Computed values

Q: What does r2SCAN with HSE06 band edges give for a lanthanum substitutional on silicon (La$_{Si}$) in zinc-blende Ge$_{0.5}$Si$_{0.5}$ (remark: not converged with the cell's size; less sure for a partly filled d or f shell; a charge may not be stable; this method missed its lab check)?
A: The transition level above valence band (+1/0) is 0.47 eV, the transition level below conduction band (+1/0) is 0.63 eV, the transition level above valence band (0/-1) is 0.59 eV and the transition level below conduction band (0/-1) is 0.50 eV.

Q: What does r2SCAN with HSE06 band edges + a hydrogenic model with r2SCAN's band mass give for Ba on Cu's site in Cu2O in Pn-3m (in the growth that favours it most, with chemical potentials relative to the elements of -4.32 eV for Ba and 0 eV for Cu) (remark: not converged with the cell's size; not checked against measurements)?
A: The formation energy with Fermi level at valence band top (charge 0) is 2.57 eV.